Task: estimate the LDA result for C1 Ge3 Si2 Sn2 (Amm2, orthorhombic) (+0.5% axial strain in the [010] direction).
Answer: mean atomic volume 20.5 Å3/atom

Task: estimate the GFN1-xTB (tight binding) result for Ge1 Si7 (Pmm2, orthorhombic).
Answer: mean atomic volume 22.3 Å3/atom

Q: What does PET-OMAD-S (machine-learned potential) give for Al2NP (P-4m2) (+2.4% biaxial strain in the (110) plane)?
A: The mean atomic volume is 15.1 Å3/atom.

Task: estimate the RPBE result for Ni2CuZn3 (P4/mmm) (+2% biaxial strain in the (110) plane).
Answer: mean atomic volume 13.1 Å3/atom